Simulation summary

Compound; Symmetry; Method; Remark; Magnetic moment per atom [Bohr magnetons per atom]
Hf4Ir2In5; Pbam; DFT (r2SCAN); -; 0.00
NiIrO4; Cmmm; DFT (r2SCAN); -; 0.00
CuCd2InS4; I-4; DFT (r2SCAN); -; 0.00
sodium tetrabromogallate (NaGaBr4); Pnma; r²SCAN+rVV10; -; 0.00
Cs3In2I7; C2/m; r²SCANh; -; 0.00
La2Pt7Al12; P-6; DFT (r2SCAN); -; 0.00
Sr2MgP2; Cmc21; hybrid DFT (HSE06); -; 0.00
HfTeO5; Cc; r²SCAN+rVV10; -; 0.00
LiRhCu2; Cmmm; DFT (r2SCAN); -; 0.00
Ga2HfO5; Cmcm; DFT (r2SCAN); -; 0.00
Ag8BiGa7Se8S8; P1; r²SCANh; -; 0.00
Ba3Ni2O7; I4/mmm; DFT (r2SCAN); the magnetic order is undecided; 0.12
Ce2NBr; R-3m; DFT (r2SCAN); -; 0.00
La2CoGaO6; Pmma; r²SCAN+rVV10; -; 0.00
Mg2NiO3; C2/m; r²SCAN+U+rVV10; -; 0.00
Li6Ni9CoO20; C2/m; DFT (r2SCAN); -; 0.14